α-cristobalite SiO₂(101) with an Cl coverage of 4.9 nm⁻², etch step (*O)3SiCl + H2O(g) → (*O)3Si(OH) + HCl(g) (H2O replacing Cl), 1.63 nm² cell by r²SCAN+rVV10 (remark: this method missed its lab check on barriers; a higher saddle may lie on the way) => activation barrier (from the adsorbed state) 0.85 eV, transition-state energy (relative to the separated reactants) 0.55 eV, reverse barrier (from the adsorbed products) 1.01 eV, overall barrier (largest rise from any state to a later one, desorption included) 0.85 eV